Simulation summary

## SrMg [Pm3̄m, #221]
DFT (r2SCAN) results
highest phonon frequency ω_max: 171 cm⁻¹
arithmetic mean of the phonon frequencies: 109 cm⁻¹
Debye temp. (from avg. phonon frequency): 210 K
maximum phonon gap width Δω_max: 0 cm⁻¹
zero-point vibrational energy: 20.3 meV atom⁻¹
heat capacity per unit mass at constant volume and 298 K: 0.434 J g⁻¹ K⁻¹